Sr2Pt8As [Amm2], (010) surface, another cut by r2SCAN → surface energy 1.4 J/m2
Be₈Se₉ [C2/c] by HSE06 → computed band gap 2.2 eV
BaTe3O9 [Pnma] by HSE06 → volume 16 Å³/atom
TaMo2Te5I [Pmmn] by r2SCAN → volume 28 Å³/atom